Computed values

4H-silicon carbide, oxygen interstitial paired with a fluorine interstitial, 4H polytype, charge 0, spin 1/2, about Cs symmetry by DD-PBE0 on HSE06 geometries (remark: this charge is never the stable one) -> total spin-up minus spin-down population of the C atoms 0.80 electrons, total spin-up minus spin-down population of the F atoms 0.04 electrons, total spin-up minus spin-down population of the O atoms 0.06 electrons, total spin-up minus spin-down population of the Si atoms 0.11 electrons
SnPd₂Lu (Fm3̄m, no. 225), r2SCAN structure by r2SCAN + spin-orbit coupling + Boltzmann transport with a constant relaxation time (remark: the same calculation in r2SCAN missed its lab check on Hall coefficients for a constant mean free path) -> ordinary R_H (295 K, B → 0) 3.42 ×10⁻¹⁰ m³/C
rutile GeO2 (P42/mnm), Ru on Ge's site, in its lowest form at each charge by DD-r2SCAN (remark: not checked against measurements) -> E(0/−1) - E_VBM 3.55 eV, linear pressure coefficient of ε(0/-1) − E_VBM 13 meV/GPa, pressure dependence of the (0/-1) level depth below E_C, d(E_C − E_T)/dP 39 meV/GPa
aqueous conversion of [Hf(HPO4)(OH)4(H2O)]²⁻ (octahedral, singlet, ligand bound by 1 phosphoryl O, protonated at phosphoryl O) to [Hf(H2PO4)(OH)5]²⁻ (octahedral, singlet, ligand bound by 1 phosphoryl O, protonated at phosphoryl O ×2), balanced by liquid water; ligand, in any protonation state: phosphate by r2SCAN-D4/SMD//B3LYP-D4 with no outer waters (remark: not checked against measurements) -> standard Gibbs free energy change at 25 °C 7.6 kJ/mol
the Si vacancy on Si-terminated MnP-type IrSi(011), ideal cut, lowest-energy termination by RPBE (remark: the same calculation in r2SCAN missed its lab check on pure metals' adatoms; the perfect crystal would probably distort at 0 K; the crystal distorts easily, so it may depend on the cell; may not be converged with the cell's size) -> diffusion activation energy normal to [100], including the defect formation energy, for the stoichiometric crystal at 300 °C 2.37 eV
polar orthorhombic (Pca21) HfO₂ with Ti on 6.25% of the cation sites, (111) film at -3% biaxial strain, one quasi-random Hf30Ti2O64 cell, uniform polarization reversal through the tetragonal structure by LDA (remark: the same calculation in r2SCAN+rVV10 missed its lab check; real films switch at far lower fields) -> theoretical intrinsic coercivity from the steepest slope of the polarization-reversal path, forward 12.8 MV/cm, E_c (intrinsic, max. path slope, backward) 10.8 MV/cm
gaseous In(NHMe), name: (methylamido)indium by ωB97M-V without VV10//ωB97X-D3(BJ) -> μ 0.28 D
gas-phase dissociation SiH3(hmds)⁺ → SiH2(hmds) + H⁺, hmds: bis(trimethylsilyl)amido by ωB97M-V//ωB97X-D3(BJ) (remark: not checked against measurements) -> E_diss at 0 K 9.02 eV
Cu(111)/w-GaN(0001)/Cu(111) capacitor in short circuit, 8 cation planes thick, fcc Cu strained to fit the film, abrupt single-domain model by r2SCAN+rVV10 (remark: the same calculation in HSE06 missed its lab check; in GaN, electron barriers came out too high and hole barriers too low) -> n-type Schottky barrier with polarisation pointing away from the interface 1.07 eV, Φ_n (P pointing toward the interface) 1.17 eV, p-type SBH (polarization away from the interface) 1.25 eV, hole barrier height for polarization directed toward the interface 1.15 eV
CH₂NCCH* + O* -> CHCNCH* + OH* on Ru (101̄1) by rev-vdW-DF2 -> C-H bond length in the transition state (breaking bond) 1.40 Å, hydrogen-oxygen distance in the activated complex (bond being formed) 1.29 Å, magnitude of the TS imaginary frequency with the slab atoms held fixed 1599 cm-1, q_ads(TS), net Bader charge -1.43 e, ΔZPE‡ (forward) -0.19 eV
interstitial H in amorphous In-Ga-Zn oxide (In:Ga:Zn = 4:2:3), 168-atom sample no. 6, Fermi level at the conduction band minimum, against ½H2 by DD-PBE0 (remark: a learned potential made the glass; not checked against measurements; includes a lasting rearrangement of the glass) -> formation energy at the energetically preferred site for a hydroxyl beside a pair of trapped electrons, net charge -1 -0.10 eV
layered hexagonal (held flat) GaN with Gd on 8.33% of the cation sites, clamped to the wurtzite phase's (0001) plane at +1% biaxial strain, one quasi-random Ga44Gd4N48 cell by HSE06 on r2SCAN+rVV10 geometries (remark: this method missed its lab check; 4f levels left out) -> calculated bandgap energy (counting any defect levels) 2.9 eV
the gas-phase reaction GaMe2(OiPr) + NH3 → GaMe2(NH2) + iPrOH by CCSD(T)//PBE0-D3(BJ) (remark: not checked against measurements; the saddle lies below the separated products; the reactants first form a complex; the barrier from the reactants' complex may be much higher) -> ΔH^‡ at 298 K for one step, referenced to isolated reactants -17.3 kJ/mol
MoSi₂ (molybdenum disilicide) (I4/mmm, no. 139), randomly placed interstitial H atoms, 12.2 per 100 lattice sites, atoms at rest, averaged over directions by r2SCAN + Kubo-Greenwood on PBEsol geometries (remark: not checked against measurements; may be somewhat high, as the method gives the perfect crystal a resistivity too; the host has few or slow carriers, so it may be off severalfold) -> electrical resistivity in the T → 0 limit 15.4 micro-ohm cm, residual resistivity per unit defect concentration 1.3 μΩ cm per % of sites
1L-Ga₂S₃ (α-In₂Se₃ type), at -2% biaxial strain, uniform polarization reversal at fixed lattice, at the transition state by r2SCAN+rVV10 (remark: not checked against measurements) -> d_min(Ga–S) for Ga with CN = 6 2.21 Å, d_max(Ga–S) for 6-coordinated Ga 3.40 Å
YAl₃ (P6₃/mmc, no. 194), aluminum-site vacancy by r2SCAN (remark: this method missed its lab check on diffusion in compounds) -> effective E_f of the defect in stoichiometric material at 300 °C 1.63 eV